Calculations on bcc Mo(100) under a graphene monolayer (159 Å² surface cell) with PBEsol + Boltzmann transport (remark: the same calculation in r2SCAN missed its lab check; the bare face reconstructs in this cell) yield a surface diffuseness 1 − p (0 = fully specular) of 0.716 and a dρ/d(1/t) per surface in the thick-film limit of 8.77 μΩ cm nm.
With r2SCAN + Boltzmann transport, we obtain for Mo/Si-terminated A15 Mo3Si(100) roughened by a half-monolayer strip of its own atoms between two straight steps (about 14.7 Å between adjacent steps, 143 Å² simulation cell area) (remark: this method missed its lab check on pure metals) a surface diffuseness 1 − p (0 = fully specular) of 0.509, an excess resistivity × film thickness per surface, thick-film limit, mean over current directions of 10.15 μΩ cm nm, a Δρ·d per surface (thick-film limit, current along [010], parallel to the steps) of 4.03 μΩ cm nm and a surface-induced resistivity increment times thickness, Δρ_s·d, per surface (thick film, transport along [001], perpendicular to the steps) of 16.15 μΩ cm nm.